adsorbed CHCCHCHCCHO on W(110) | rev-vdW-DF2 | shortest C–W bond length between adsorbate and surface: 2.15 Å | shortest O–W bond length between adsorbate and surface: 2.12 Å | longest C-C bond length in the adsorbate: 1.47 Å | d(C–O) in the adsorbate: 1.40 Å